Simulation summary

Q: What does detailed balance with unit sticking on r2SCAN+rVV10//rev-vdW-DF2 give for AlClI₂(ads) on NiAl(100) with Al termination (remark: the same calculation in rev-vdW-DF2 missed its lab check on binding energies; some starts fell apart, so it may be short-lived)?
A: The log10(k_des/s⁻¹) at 200 °C is -16.1, the log10(k_des/s⁻¹) at 300 °C is -10.4 and the log10(k_des/s⁻¹) at 400 °C is -6.4.

Task: estimate the PBE0-D3(BJ)/SMD//B3LYP-D4 result for the reaction SiF₃-OGa(OH)₂(H₂O) + H2O assisted by H₃PO₄ (aqueous Si–O cleavage, Ga silicate cluster model) (extra explicit waters: 3, etchant: 1 M, mechanism: associative) (remark: this method missed its lab check; the change with temperature is unreliable; the vibrations don't confirm a saddle; the metal has fewer neighbors than in many solids, so may react far more easily than its film; the metal may hold too few waters; forms with a further bridge, which can be much lower, were left out).
Answer: base-10 logarithm of the per-bond Eyring rate in s⁻¹ at 80 °C and an etchant concentration of 1 mol L⁻¹ 6.2 and base-10 logarithm of the per-bond Eyring rate in s⁻¹ at 160 °C and an etchant concentration of 1 mol L⁻¹ 6.8

Task: estimate the result of a mean-field microkinetic model on r2SCAN+rVV10//rev-vdW-DF2 (worse than guessing on published processes) for thermal ALD of HfSi on Si-terminated HfSi(210) (axes b < c < a) from HfI4, then SiH3Cl (doses: 10 Pa for 2 s then 100 Pa for 10 s, with 5 s purges) (remark: this model missed its lab check; some by-products' volatility is assumed; no growth of HfSi; that may be false, as this functional puts deposition too far uphill).
Answer: net growth per cycle (GPC) of Hf at 400 °C 0.00 atoms/nm² and net growth per cycle (GPC) of Si at 400 °C 0.00 atoms/nm²

Q: What does hybrid DFT (HSE06) give for a Kᵢ-Mg_{Si} pair in alpha-quartz silica (charge 0, spin 1/2, about C1 symmetry, nucleus: O with 2 Si at 1.64 to 1.66 Å and 1 K at 2.77 Å, 5.01 Å from the atom with the most spin) (remark: HSE06, which gave the structure, may spread the hole too far)?
A: The p-orbital spin population in the atom's PAW sphere is 0.008 electrons.

Task: estimate the harmonic transition-state theory on RPBE//rev-vdW-DF2 result for the reaction Ru(C6H6)(tmm)* → Ru(tmm)* + C6H6* on Ru(0001) precovered with 7.5 CO per nm² (1.59 nm² cell, tmm: trimethylenemethane) (remark: DFT didn't follow the whole path; may be too fast, as any rise to the separated fragments isn't counted; the reactant is unbound in this method, so this means little).
Answer: log₁₀ of the forward rate constant kf (s⁻¹) at 200 °C 2.7, log₁₀ of the forward rate constant kf (s⁻¹) at 300 °C 4.4 and log₁₀ of the forward rate constant kf (s⁻¹) at 400 °C 5.7

Task: estimate the hybrid DFT (HSE06) result for a Si_{Y}-Ca_{Y} pair in bixbyite yttrium oxide (charge-state-specific ground-state geometry) (remark: the supercell may bias an open shell's anisotropy; its two charges lie on unlike sites or axes; not checked against measurements).
Answer: (+1/0) charge transition level above the VBM at -1.5% hydrostatic volume change 1.033 eV, (+1/0) charge transition level above the VBM at +1.5% hydrostatic volume change 1.080 eV, charge transition level ε(+1/0) relative to the VBM at -2% biaxial strain in the (001) plane, most favorable defect orientation 1.004 eV, charge transition level ε(+1/0) relative to the VBM at +2% biaxial strain in the (001) plane, most favorable defect orientation 0.997 eV, defect level E(+1/0) − Ev in the most stable orientation, uniaxially stressed along [110] to -1% strain 1.061 eV and defect level E(+1/0) − Ev in the most stable orientation, uniaxially stressed along [110] to +1% strain 1.040 eV

Task: estimate the DFT (r2SCAN) result for one helium atom captured by a single vacancy in tantalum (No. 229) (exposed to He at a partial pressure of 1 bar, vacancy population equilibrated, in the absence of compound formation) (remark: not checked against measurements).
Answer: base-10 logarithm of the solid solubility of helium at 100 °C in atoms per matrix atom -72.7, base-10 logarithm of the solid solubility of helium at 400 °C in atoms per matrix atom -42.7 and base-10 logarithm of the solid solubility of helium at 800 °C in atoms per matrix atom -28.7

Task: estimate the PBEsol ΔSCF on r2SCAN+rVV10 geometries result for an O atom (in C4H10AlO; bonded to C and Al) of the adsorbed product of the step Si-H* + AlMe2(OiPr) → Si-AlMe(OiPr)* + CH4 on Si₀.₅Ge₀.₅(100)(2×1) surface with one hydrogen atom bonded to each end of every dimer (adsorption density 0.82 nm⁻²) (remark: not checked against measurements; one random arrangement of the alloy; the product may have lower forms).
Answer: O 1s CLS vs. the central O of C–O–Al in gaseous Me2AlOiPr -1.08 eV

Task: estimate the DFT-PBEsol result for a single C adatom on Al(110) (remark: the same calculation in r2SCAN+rVV10 missed its lab check on barriers).
Answer: adatom migration barrier for hopping in the most favourable direction 0.565 eV and surface migration energy by the hopping mechanism, second easiest direction 0.729 eV

Q: What does rev-vdW-DF2 give for SiH₃SiH₂ adsorbed on the CH₃O-precovered Si-terminated NbSi₂(101̄2) surface (7.8 CH₃O/nm²) (lateral cell area: 1.53 nm²) (remark: the surface itself rearranges; an adsorbed state may be short-lived)?
A: The q_ads (Bader) is -0.42 e, the adsorption-induced work function change is 0.60 eV and the highest harmonic vibrational frequency of the adsorbate is 2122 cm-1.

Task: estimate the RPBE-D3//r2SCAN+rVV10 result for NF3 adsorbed on bare In0.5Ga0.5As(110) (coverage 0.69 per nm², reacted: split into NF2 (on As) and F (on Ga and In), 1 F-N bond opened) (remark: the same calculation in r2SCAN+rVV10 missed its lab check; the alloy is an ordered stand-in; other products may be lower).
Answer: reactive chemisorption energy, gas-phase reference (negative = exothermic) -2.15 eV

Q: What does r2SCAN+rVV10 on r2SCAN geometries give for an extra Sn atom in porous organosilicate glass (SiCOH) with two methyl groups to three Si (charge 0, mean over cells) (remark: not checked against measurements; the glass is a bond-switching model)?
A: The Em (10 Å, from lowest-energy site) is 2.11 eV.

Task: estimate the DFT-PBEsol result for the band of the antisymmetric Zr-O stretch of OH bonded to two Zr (2 modes per cell) at the reacting site after the step O-H* + HfCl4 → O-HfCl3* + HCl on hydroxylated m-ZrO₂(001) with 7.5 bridging OH/nm² (A_cell = 1.1 nm²) (remark: the product may have lower forms).
Answer: ⟨d⟩ of the stretching bonds 2.104 Å

Q: What does rev-vdW-DF2 on r2SCAN+rVV10 geometries give for the reaction Si-O + CH3OH → Si-OCH3 + H-O of one molecule with one Si-O bond in a-SiO₂ with OH:Si = 1:6 (Si₃₆O₇₅H₆ cell) (averaged over 3 representative bonds) (remark: the same calculation in r2SCAN+rVV10 missed its lab check on reaction energies; the glass is a bond-switching model; at some sites it includes a lasting rearrangement of the glass)?
A: The reaction energy relative to the gas-phase molecule and the pristine glass (negative = exothermic) is 0.67 eV.

Q: What does DFT (r2SCAN) give for an O atom (bonded to 3 In; to 3 In and 1 Ga without the defect; 2.35 Å from the defect) at an O vacancy (charge +2; the missing O was bonded to 4 In; nearest metals In at 2.1 Å, In at 2.2 Å, In at 2.4 Å, In at 2.6 Å and In at 3.5 Å) in amorphous In-Ga oxide (In:Ga = 3:1) (remark: not checked against measurements; a learned potential made the glass; the structure isn't a minimum in HSE06; without the cell's charged background, about 0.2 eV higher per unit of positive charge; with the core hole its sign may differ)?
A: The O 1s BE shift (initial state only) vs. mean O BE of the defect-free film is 0.19 eV and the initial-state O 1s core-level shift (CLS) from the same atom's binding energy in the pristine structure is -0.14 eV.

Task: estimate the r2SCAN+rVV10//rev-vdW-DF2 result for the SiH₂I₂* → SiHI₂* + H* elementary reaction on Si-terminated PtSi ((011) facet, axes b < a < c) with an Cl precoverage of 6.3 per nm² (lateral cell area: 1.58 nm²) (remark: the same calculation in rev-vdW-DF2 missed its lab check on clean surfaces' barriers; the surface itself rearranges).
Answer: activation energy from the adsorbed reactant 1.26 eV, reverse barrier height, Eb,rev, from products at infinite separation on the surface 1.06 eV and TS energy vs. gas-phase reactant 0.92 eV

Task: estimate the PBEsol on HSE06 geometries result for a Sr_{Hf}-Nb_{Hf} pair in monoclinic hafnium oxide (No. 14) (charge -2, spin 1/2, about C1 symmetry, nucleus: Nb with 7 O at 1.93 to 2.32 Å, part of the defect and with the most spin).
Answer: Voronoi atomic spin population ρ 0.659 electrons

Q: What does r2SCAN-D4//ωB97X-D3(BJ) give for the gas-phase dissociative ionization e⁻ + AsMe2(NEtMe) → AsMe2⁺ + NEtMe + 2 e⁻ (remark: not checked against measurements)?
A: The thermodynamic energy threshold E_thr at 0 K is 10.08 eV.

Q: What does hybrid DFT (HSE06) give for monoclinic (P21/c) ZrO2 with Tm on 6.25% of the cation sites and compensating vacancies on 1.56% of the O sites (stress-free, one quasi-random Zr30Tm2O63 cell) (remark: not checked against measurements)?
A: The mean electronic dielectric constant is 4.44.

Q: What does PBE0-D3(BJ)//ωB97X-D3(BJ) give for gaseous V(O)Et3 (name: triethyloxovanadium) (remark: not checked against measurements)?
A: The ionization energy without geometry relaxation is 9.06 eV, the adiabatic ionization energy (rearranged cation) is 6.26 eV, the EA_v is 0.77 eV, the adiabatic electron affinity is 1.41 eV and the vertical detachment energy of the anion is 1.85 eV.

Task: estimate the r2SCAN+rVV10 result for the ligand transfer Cl* + Al(CH3)3 → CH3* + AlCl(CH3)2, which hands CH3 to a top Co atom (originally bonded to 5 Cl) on CoCl₂ surface with (101̄4) orientation (A = 1.49 nm² per surface cell) (remark: not checked against measurements).
Answer: ΔE_ads before reaction (negative if bound) -1.08 eV and energy change of reaction, separated reactants to products after desorption 0.63 eV

Task: estimate the r2SCAN+rVV10 result for the short-circuited TiN(111)/Pca2_1-Hf₀.₅Zr₀.₅O₂(001)/TiN(111) heterostructure with each electrode terminated by its N plane (8-cation-plane film, ordered alloy, TiN (rock salt) strained in-plane to the film, abrupt interfaces, single domain, P referenced to cubic fluorite, top interface short of 1/2 O per outermost cation, P pointing away from the top interface) (remark: not checked against measurements; an electrode reconstructed in the reference capacitor; includes any change in the interface's reconstruction).
Answer: reduction energy of the stoichiometric interface (relative to O₂ at 0 K, uncorrected) 2.25 eV per O removed

Task: estimate the DFT (r2SCAN) result for the 24 In atoms in amorphous InGaO_x (In/Ga = 1/2) (defect-free, melt-quenched sample 7) (remark: not checked against measurements; a learned potential made the glass).
Answer: atom-to-atom spread (1σ) of the initial-state In 1s shift 0.30 eV, minimum initial-state ΔBE(In 1s) referenced to the average BE -0.54 eV and most positive initial-state In 1s chemical shift from the average binding energy of these indium atoms 0.55 eV

Q: What does PBEsol ΔSCF on r2SCAN+rVV10 geometries give for a surface Si atom (bonded to 2 H and 2 Si; 0.2 Å above the adsorbate-free surface's top heavy atom) beside reacted ClF3 (split into Cl (on Si) and 3 × F (on Si)) on Si(110):H with a single H on every topmost Si atom (adsorption density 0.80 nm⁻²) (remark: other products may be lower)?
A: The Si 2p3/2 core-level binding energy (CLBE, from the surface's pre-adsorption vacuum level, aligned to one measured peak) is 104.18 eV and the Si 2p3/2 BE shift from the substrate signal is 0.16 eV.